Computed values

formula	symmetry	case	method	remark	ionisation energy [eV]	experiment
2-MnP4	P-1	(001) surface, 9.8 Å film	PBE+U	doubtful	5.33	-
NaO3Cl	P2_1/m, monoclinic	(001) slab, 6.2 Å film	HSE06@PBE	-	7.84	-
rhombohedral BN	-	two-dimensional (2D) nanosheet, 1 layer	PBE0@PBE	-	7.00	-
ordered In0.5Ga0.5P	P3m1, trigonal	(11-20) slab, 4.0 Å film	HSE06@PBE	-	6.14	-
TiSiC2	P3m1, trigonal	(11-20) slab, 6.4 Å film	r²SCAN	-	4.41	-
Mg5ZnO6	Cmmm	(010) surface, 6.3 Å film	GGA-PBEsol	-	4.41	-
orthorhombic tridymite (SiO2)	C222_1, orthorhombic	(110) slab, 13.1 Å film	LDA	-	6.74	SiO2 (amorphous): ionisation energy = 9.4 eV
geikielite (MgTiO3)	-	(0001) slab, 18.7 Å film	vdW-DF-cx	-	4.43	-